Simulation summary

CsGeBr2F [Cm, no. 8]
functional: r2SCAN+rVV10
hole effective mass along a: 0.21 m₀
hole effective mass along b: 0.22 m₀
hole effective mass perpendicular to the ab plane: 2.1 m₀

Tl2PuF6 [P42/mnm]
functional: DFT-r2SCAN
in-plane (ab) hole effective mass: 42 m₀
effective mass of holes in the c direction: 14 m₀

SeOF2 [Pca21, no. 29]
functional: r2SCAN+rVV10
hole effective mass along a: 1.3 m₀
effective mass of holes in the c direction: 1.5 m₀
hole effective mass along b: 12 m₀

Li4Ca3Si2N6 [C2/m]
functional: DFT-r2SCAN
hole effective mass along b: 0.55 m₀
hole effective mass m_h* at 4° to the [10−1] axis: 0.85 m₀
hole effective mass m_h* at 2° to the [101] axis: 4.6 m₀

CuK3Rb2As2 [P63/mmc, no. 194]
functional: r2SCAN+rVV10
in-plane (ab) hole effective mass: 2.2 m₀
effective mass of holes in the c direction: 25 m₀

InCuF5 [C2/c, no. 15]
functional: DFT-r2SCAN
hole effective mass along b: 1.9 m₀
valence-band hole effective mass at an angle of 3° to c: 20 m₀

Cu2O5S [C2/m, no. 12]
functional: DFT-r2SCAN
m_h at 8° to [100]: 17 m₀
hole mass 8° off the ab-plane normal: 37 m₀
hole effective mass along b: 40 m₀

VSbSe4O12 [P21/c, no. 14]
functional: DFT-r2SCAN
hole effective mass along b: 8.6 m₀
effective mass of holes in the c direction: 8.9 m₀
hole effective mass along a: 35 m₀

SrFeAs2O8 [C2/m, no. 12]
functional: r2SCAN+U
hole effective mass m_h* at 11° to the [10−1] axis: 1.9 m₀
hole effective mass along b: 4.2 m₀
hole effective mass m_h* at 8° to the [101] axis: 35 m₀

InS [P63/mmc, no. 194]
functional: r2SCAN+rVV10
in-plane (ab) hole effective mass: 2.1 m₀
effective mass of holes in the c direction: 0.17 m₀

PuAg2Br8 [C2/m, no. 12]
functional: r2SCAN+rVV10
m_h* (10° from a*): 0.92 m₀
valence-band hole effective mass at an angle of 10° to c: 3.1 m₀
hole effective mass along b: 4.8 m₀

C9H9ClO3 [P21, no. 4]
functional: r2SCAN+rVV10
hole effective mass along b: 1.9 m₀
hole effective mass along a: 3.0 m₀
hole effective mass perpendicular to the ab plane: 24 m₀

SrGe2F6 [C2/c, no. 15]
functional: DFT-r2SCAN
hole effective mass along b: 4.2 m₀
m_h* (15° from a*): 5.2 m₀
valence-band hole effective mass at an angle of 15° to c: 35 m₀

CoYS3 [Pnma, no. 62]
functional: DFT-r2SCAN
hole effective mass along b: 0.30 m₀
hole effective mass along a: 0.67 m₀
effective mass of holes in the c direction: 1.8 m₀

Mn2La3Sb3O14 [R-3m, no. 166]
functional: r2SCAN+U
in-plane (ab) hole effective mass: 11 m₀
effective mass of holes in the c direction: 4.1 m₀

CuFe2As2O10H2 [P-1, no. 2]
functional: r2SCAN+U
hole effective mass m_h* at 9° to the [111] axis: 14 m₀
hole effective mass m_h* at 21° to the [1−1−1] axis: 25 m₀